Calculated properties

AlLi2RbF6 (space group Immm) | the learned potential PET-MAD | energy of the lowest-lying other polymorph found by crystal structure prediction with respect to the given structure -23 meV/atom